Calculated properties

formula	case	functional	remark	ΔV_vac relative to the unmodified surface, referenced to the bulk-like potential in the slab interior [eV]
Ge(100) 2×1 with both atoms of every dimer bearing one H, and Cl in place of 1.6 H per nm²	simulation cell with a 1.28 nm² cross-section parallel to the surface	HSE06//r2SCAN+rVV10	r2SCAN+rVV10 missed its lab check on level shifts	0.62